{"compound": "triclinic C9H11ClN2O", "space_group": "No. 2", "system": "under an applied pressure of 1 GPa", "method": "rVV10", "theoretical energy gap [eV]": 2.56}